Simulation summary

gaseous SiH3(SH), name: (sulfanyl)silane
functional: ωB97M-V//ωB97X-D3(BJ)
S 3p contribution to the orbital from which the electron is removed in vertical ionisation: 88 %
H 1s contribution to the orbital from which the electron is removed in vertical ionisation: 11 %
√⟨r²⟩ of the orbital emptied upon vertical ionization: 1.6 Å